formula & space group & case & functional & remark & result \\
\hline
TaC (tantalum carbide) & #225 & interstitial Pd (Pdᵢ) diffusion & PBEsol on r²SCAN geometries & not checked against measurements & 3D migration barrier 2.52 eV; solution energy at the highest saddle point, relative to bulk Pd 10.91 eV; true interstitial energy above the ground-state configuration on a host lattice site 0.53 eV; direct interstitial hopping barrier (no intermediate substitutional configuration) 1.99 eV \\
Ge(111) surface with each topmost Ge atom bonded to one H atom & - & etch step (*Ge)3GeBr + HBr(g) → (*Ge)2GeBr2 + *GeH (HBr breaking the Ge-Ge back bond), 1.25 nm² surface cell & HSE06-D3(BJ)//r²SCAN+rVV10 & its k-points omit Γ, so the gap may be too wide & calculated E_gap (thin slab, incl. surface states, before reaction) 1.82 eV; E_HOMO − E_vac of the slab before reaction -5.16 eV; lowest unoccupied orbital energy of the initial slab on the absolute vacuum scale -3.34 eV; calculated gap between the highest occupied and lowest unoccupied levels of the thin slab at the TS, including surface states 1.47 eV; calculated thin-slab energy gap with the products still on the surface, taking surface states into account 1.79 eV \\